Calculated properties

rVV10 predicts that WMo2STe3Se2 (Cm) (+3% biaxial strain in the (001) plane) has a minimum optical phonon frequency ω<sub>min</sub> at the Γ point (imaginary modes negative) of 70.97 cm-1.

GGA-PBEsol gives CaSnS2 (P4/mmm) a minimum optical phonon frequency ω<sub>min</sub> at the Γ point (imaginary modes negative) of 67.86 cm-1.

PET-OMat-S (machine-learned potential) predicts that TaNbCo3Cu (R3m) (+3% biaxial strain in the (0001) plane) has a minimum optical phonon frequency ω<sub>min</sub> at the Γ point (imaginary modes negative) of -35.07 cm-1.

LDA predicts that MoI6 (R-3) (at 8 GPa) has a minimum optical phonon frequency ω<sub>min</sub> at the Γ point (imaginary modes negative) of 66.38 cm-1.

GGA-PBEsol predicts that CuAlCl4 (I-4) has a minimum optical phonon frequency ω<sub>min</sub> at the Γ point (imaginary modes negative) of 56.40 cm-1.

vdW-DF-cx predicts that AgCuGa<sub>2</sub>Se<sub>4</sub> (I-42m) (on the lattice of AgCuAl2Se4) has a minimum optical phonon frequency ω<sub>min</sub> at the Γ point (imaginary modes negative) of 22.74 cm-1.

r²SCAN predicts that PbO2 (I4/m) (-3% uniaxial strain along [110]) has a minimum optical phonon frequency ω<sub>min</sub> at the Γ point (imaginary modes negative) of 46.74 cm-1.

r²SCAN predicts that TiV2C2 (Immm) has a minimum optical phonon frequency ω<sub>min</sub> at the Γ point (imaginary modes negative) of 222.7 cm-1.

PET-OMat-S (machine-learned potential) predicts that ordered Hg<sub>0.8</sub>Zn<sub>0.2</sub>S<sub>0.4</sub>Se<sub>0.6</sub> (Imm2) has a minimum optical phonon frequency ω<sub>min</sub> at the Γ point (imaginary modes negative) of 20.63 cm-1.

r²SCAN gives Ta<sub>3</sub>Tl (P4/mmm) (at 1.5 GPa) a minimum optical phonon frequency ω<sub>min</sub> at the Γ point (imaginary modes negative) of 109.2 cm-1.

HSE predicts that MgPdZn<sub>2</sub> (I4/mmm) has a minimum optical phonon frequency ω<sub>min</sub> at the Γ point (imaginary modes negative) of 111.3 cm-1.

MACE-MPA-0+D3(BJ) (machine-learned potential) predicts that Sr2TeBr2 (R-3m) has a minimum optical phonon frequency ω<sub>min</sub> at the Γ point (imaginary modes negative) of 54.06 cm-1.

PET-OMAD-S (machine-learned potential) predicts that ordered In<sub>0.5</sub>Ga<sub>0.5</sub>P<sub>0.25</sub>Sb<sub>0.75</sub> (P3m1) (-1.6% uniaxial strain along [0001]) has a minimum optical phonon frequency ω<sub>min</sub> at the Γ point (imaginary modes negative) of 24.94 cm-1.

MEAM (force field) gives Pd<sub>4</sub>Ni (I4/mmm) a minimum optical phonon frequency ω<sub>min</sub> at the Γ point (imaginary modes negative) of 83.42 cm-1.

SevenNet-0 (machine-learned potential) predicts that Hf10PbSi (C2/m) (on the lattice of Ti10PbSi) (remark: doubtful: it relaxed to a cell whose proportions differ from the given one's by over 8%) has a minimum optical phonon frequency ω<sub>min</sub> at the Γ point (imaginary modes negative) of 42.75 cm-1.

vdW-DF3-opt1 predicts that SrCa<sub>2</sub>SSe<sub>2</sub> (Immm) has a minimum optical phonon frequency ω<sub>min</sub> at the Γ point (imaginary modes negative) of 107.5 cm-1.

r²SCAN+D4 predicts that BaCdS<sub>2</sub>O<sub>8</sub> (R-3) has a minimum optical phonon frequency ω<sub>min</sub> at the Γ point (imaginary modes negative) of 86.43 cm-1, an average ε<sub>∞</sub> of 2.818, a static refractive index n(0) averaged over directions of 1.679 and a signed birefringence (n<sub>ε</sub> − n<sub>ω</sub>) of -0.019.

r²SCAN predicts that Lu6CoO12 (R-3) has a minimum optical phonon frequency ω<sub>min</sub> at the Γ point (imaginary modes negative) of 73.52 cm-1.

AM05 predicts that ZnIr<sub>2</sub>Ga (Fm-3m) (on the lattice of ZnCo2Ga) has a minimum optical phonon frequency ω<sub>min</sub> at the Γ point (imaginary modes negative) of 211.4 cm-1.

MACE-MPA-0 (machine-learned potential) gives BaLuO6I (P312) a minimum optical phonon frequency ω<sub>min</sub> at the Γ point (imaginary modes negative) of 75.71 cm-1.

r²SCAN+D3(BJ) predicts that GaCl (Cmcm) (+1.6% uniaxial strain along [001]) (remark: doubtful: it relaxed to a cell whose proportions differ from the given one's by over 8%) has a minimum optical phonon frequency ω<sub>min</sub> at the Γ point (imaginary modes negative) of 61.31 cm-1.

BLYP+D3 gives ordered Cs<sub>0.5</sub>K<sub>0.5</sub>Br (R-3m) (at 2 GPa) a minimum optical phonon frequency ω<sub>min</sub> at the Γ point (imaginary modes negative) of 64.53 cm-1.

GGA-PBEsol gives Pb<sub>2</sub>CdSnTe<sub>4</sub> (R3m) (+1% uniaxial strain along [0001]) a minimum optical phonon frequency ω<sub>min</sub> at the Γ point (imaginary modes negative) of 42.56 cm-1.

AM05 predicts that LiIn<sub>3</sub> (I4/mmm) has a minimum optical phonon frequency ω<sub>min</sub> at the Γ point (imaginary modes negative) of 72.36 cm-1.

LDA gives delta′-dititanium nitride (I4<sub>1</sub>/amd) (-3% biaxial strain in the (100) plane) a minimum optical phonon frequency ω<sub>min</sub> at the Γ point (imaginary modes negative) of 228.3 cm-1.

GGA-PBEsol gives V<sub>2</sub>CrFe (Fm-3m) a minimum optical phonon frequency ω<sub>min</sub> at the Γ point (imaginary modes negative) of 251.3 cm-1.

GGA-PBEsol predicts that ZrPtCoAl (F-43m) (remark: not the ground state) has a minimum optical phonon frequency ω<sub>min</sub> at the Γ point (imaginary modes negative) of 109.0 cm-1.

LDA gives CsBC (P-6m2) a minimum optical phonon frequency ω<sub>min</sub> at the Γ point (imaginary modes negative) of 125.2 cm-1.

LDA predicts that PbCdSn<sub>2</sub>Se<sub>4</sub> (P2/m) has a minimum optical phonon frequency ω<sub>min</sub> at the Γ point (imaginary modes negative) of 38.64 cm-1.

GGA-PBEsol gives Zn2SnSiAs4 (I-42m) (at 1.5 GPa) a minimum optical phonon frequency ω<sub>min</sub> at the Γ point (imaginary modes negative) of 60.68 cm-1.

HSE06+D3 gives In2TeS4 (C2/m) a minimum optical phonon frequency ω<sub>min</sub> at the Γ point (imaginary modes negative) of -107.6 cm-1.

GGA-PBEsol predicts that YRhIn<sub>2</sub> (Cmcm) has a minimum optical phonon frequency ω<sub>min</sub> at the Γ point (imaginary modes negative) of 81.08 cm-1.